Calculated properties

## LiNaMoO₄ (I4̄)
r2SCAN+D3(BJ) results
theoretical band gap: 5.03 eV

## Ga2Al2PAs3 (Amm2), on the lattice of Ga2Al2PSb3
GW (G0W0@HSE06) results
theoretical band gap: 1.04 eV

## Al₂Se₅ (I4/m), +2% uniaxial strain along [100], other dimensions held
evGW0@r2SCAN results
theoretical band gap: 2.69 eV

## BaSrH₃Br (C2/m)
r2SCAN+D3(BJ) results
theoretical band gap: 2.54 eV

## Zn₃S₂Te (I4̄m2)
DFT-HSE06 results
theoretical band gap: 2.12 eV

## tetragonal VIr
HSEsol results
theoretical band gap: 0.00 eV

## Al₂PSb (R3m), at 4 GPa
DFT-HSE06 results
theoretical band gap: 0.79 eV

## Li₇TaO₆ (R3), +2.4% biaxial strain in the (0001) plane, other dimensions held
HISS results
theoretical band gap: 6.87 eV

## hexagonal CdSe
DFT (LDA) results
theoretical band gap: 0.36 eV
experiment: band gap = 1.7 eV (hexagonal)

## ZnAl₂SeTe₃ (P1)
r2SCAN+SOC results
theoretical band gap: 1.87 eV

## KNaNb2O6 (R3m)
HSE12s results
theoretical band gap: 3.91 eV

## SrAgTeCl (P4/nmm)
SCAN0 results
theoretical band gap: 3.25 eV

## Mo2PtB2 (Immm)
r2SCAN+SOC results
theoretical band gap: 0.00 eV

## Hf2PdPt3 (P4mm), on the lattice of Hf2PdAu3
AM05 results
theoretical band gap: 0.00 eV

## ZnCdSn₃O₈ (Cm), +1.5% uniaxial strain along [010], other dimensions held
PBEsol+U results
theoretical band gap: 1.32 eV

## Sn2AsI (R-3m)
DFT-PBEsol results
theoretical band gap: 0.00 eV